First-principles data

N$_6$Ti$_4$Zr (Cmcm), Vac$_\text{N}$ (q = 0), N-rich by r2SCAN → defect formation energy 2.61 eV
CuHg2GaSe4 (I-42m) by r2SCAN+rVV10 → theoretical density 7.05 g/cc, decomposition energy (negative if stable) 24 meV/atom, cohesive energy E$_c$ 2.80 eV atom⁻¹
Ba$_2$BiInSe$_5$ (Cmc2$_1$) by r2SCAN+rVV10 → net magnetization 0.00 Bohr magnetons per atom
scotlandite (lead(II) sulfite) by HSE06 → calculated E$_g$ 4.36 eV
Ta$_{11}$V$_4$ (P4$_2$/mnm), (310) slab by r2SCAN → WF 4.07 eV
MgMo2O4 (Fd-3m) by r2SCAN → net magnetization 0.00 Bohr magnetons per atom
BaCrN$_2$ (P4/nmm) by r2SCAN → theoretical density 6.01 g/cc, cohesive energy E$_c$ 4.56 eV atom⁻¹, N(E$_F$) 0.406 per eV per atom
A15 V3As (Pm-3n), (210) surface by r2SCAN → WF 4.28 eV
Ba8La15SbO32 (R-3m) by HSE06 → atomic volume 20.3 Å3/atom
Fe2GaO2(BO3) (Pbam) by r2SCAN+U → shear modulus μ 60 GPa, Young's modulus (Y) 161 GPa
half-Heusler MgPdSb (F-43m), (110) slab by r2SCAN+rVV10 → WF 4.50 eV
B$_6$Rh$_9$Y$_2$ (P6/mmm) by r2SCAN → net magnetization 0.00 Bohr magnetons per atom
AuK$_2$P (Cmcm) by r2SCAN → theoretical density 4.54 g/cc, decomposition energy (negative if stable) -60 meV/atom, cohesive energy E$_c$ 2.73 eV atom⁻¹
ThAu2In (Fm-3m) by r2SCAN+rVV10 → shear modulus μ 24 GPa, Young's modulus (Y) 68 GPa
HfN$_2$Ti (R-3m) by r2SCAN+rVV10, Reuss's bound at 300 K → Reuss bulk modulus K$_R$ at room temperature (r2SCAN) 268.8 GPa
sigma-phase Pt$_4$Ta$_{11}$ by r2SCAN → ΔE$_f$ -0.47 eV atom⁻¹
Cu$_4$MnSe$_4$ (I-42m) by r2SCAN+rVV10 → net magnetization 0.36 Bohr magnetons per atom
As$_4$Mg$_2$SiSn (I-4) by r2SCAN+rVV10 → atomic volume 25.2 Å3/atom
Cl$_3$La$_3$Si (I4$_1$32) by r2SCAN+rVV10 → shear modulus μ 19 GPa, Young's modulus (Y) 48 GPa
Hf$_6$N$_5$ (C2/m) by r2SCAN → K$_0$ 251 GPa
NRe$_2$ (P6$_3$/mmc) by r2SCAN (remark: with spin-orbit coupling) → decomposition energy (negative if stable) 55 meV/atom
O$_{39}$Sr$_{20}$Ta$_8$ (P1) by r2SCAN → shear modulus μ 53 GPa, Young's modulus (Y) 137 GPa
galena (PbS) (Fm-3m) by HSE06 with spin-orbit coupling where it matters, at 300 K → hole density-of-states effective mass (HSE06) 0.24 m0
BaMn$_2$O$_4$ (P2$_1$/m) by r2SCAN → calculated E$_g$ 1.48 eV
HfOs$_2$Zr (Fm-3m) by r2SCAN → net magnetization 0.00 Bohr magnetons per atom
BaZnGa (Imm2) by r2SCAN+rVV10 → K$_0$ 32 GPa
Mo2SbS2 (C2/m) by r2SCAN → ΔE$_f$ -0.45 eV atom⁻¹
BaSSe$_2$ (P2$_1$) by r2SCAN → K$_0$ 35 GPa
KBa2I5 (P21/c) by r2SCAN+rVV10 → theoretical density 4.58 g/cc, decomposition energy (negative if stable) 2 meV/atom, cohesive energy E$_c$ 3.57 eV atom⁻¹; vs experiment: KBa2I5 (P21/c): density = 4.47 g/cm³ (Eu2+-doped)
BiGeTe$_3$ (R-3), Vac$_\text{Ge}$ (q = 0), Ge-rich by r2SCAN+rVV10 → defect formation energy 1.49 eV
O$_6$Sn$_3$W (C2/c) by HSE06 → calculated E$_g$ 1.91 eV
BaPd$_3$S$_4$ (Pm-3n), Vac$_\text{Pd}$ (q = 0) by r2SCAN+rVV10 → change in net magnetic moment per vacancy 0.00 Bohr magnetons